Calculated properties

CdCl8Mg3 in R-3m
functional: r²SCAN+rVV10
formation energy from the elements: -2.02 eV atom⁻¹

Fe3Ni4Pt4 in Immm
functional: r2SCAN meta-GGA
formation energy from the elements: -0.22 eV atom⁻¹

Ga2Pt3Sn in P2_1/m
functional: r2SCAN meta-GGA
formation energy from the elements: -0.59 eV atom⁻¹

F5HgZn in C2/c
functional: r2SCAN meta-GGA
formation energy from the elements: -1.80 eV atom⁻¹

HfNiSi2Zr in C2/m
functional: r2SCAN meta-GGA
formation energy from the elements: -0.93 eV atom⁻¹

LaS4Ta in I4_1/amd
functional: r²SCAN+rVV10
formation energy from the elements: -1.63 eV atom⁻¹

O14S2Te2Yb2Zn in P-1
functional: r2SCAN meta-GGA
formation energy from the elements: -1.96 eV atom⁻¹

CuGaPtTi in F-43m
functional: r2SCAN meta-GGA
formation energy from the elements: -0.63 eV atom⁻¹

NNi2Sc6 in P2_1/c
functional: r2SCAN meta-GGA
formation energy from the elements: -0.69 eV atom⁻¹

RbK5O3 in C2/m
functional: r²SCAN+rVV10
formation energy from the elements: -1.11 eV atom⁻¹

FeV6W in Amm2
functional: r2SCAN meta-GGA
formation energy from the elements: -0.04 eV atom⁻¹

Cl11Nb3TlV in Pnma
functional: r²SCAN+U
formation energy from the elements: -1.54 eV atom⁻¹

Br12Ge3InRb4 in Im-3m
functional: r²SCAN+rVV10
formation energy from the elements: -1.20 eV atom⁻¹

Bi2Ca2Rh in C2/m
functional: r²SCAN+rVV10
formation energy from the elements: -0.73 eV atom⁻¹

LaNa2S4Sb in Imma
functional: r2SCAN meta-GGA
formation energy from the elements: -1.44 eV atom⁻¹

Ca2Cl8FePb in P2/m
functional: r²SCAN+U+rVV10
formation energy from the elements: -1.97 eV atom⁻¹

Ba2Zn3 in Cmce
functional: r2SCAN meta-GGA
formation energy from the elements: -0.15 eV atom⁻¹

CsPtSn2 in Cmcm
functional: r2SCAN meta-GGA
formation energy from the elements: -0.48 eV atom⁻¹

AsPSnZn in I2_12_12_1
functional: r2SCAN meta-GGA
formation energy from the elements: -0.26 eV atom⁻¹

Sc3Hf4N8 in C2/m
functional: r2SCAN meta-GGA
formation energy from the elements: -1.96 eV atom⁻¹

PdTiZn in P-3m1
functional: r2SCAN meta-GGA
formation energy from the elements: -0.49 eV atom⁻¹

MnPd3Cu4 in I4/mmm
functional: r2SCAN meta-GGA
formation energy from the elements: -0.17 eV atom⁻¹

Cu2NiTa in Pmmn
functional: r2SCAN meta-GGA
formation energy from the elements: -0.06 eV atom⁻¹

C2UV in Pnma
functional: r2SCAN meta-GGA
formation energy from the elements: -0.48 eV atom⁻¹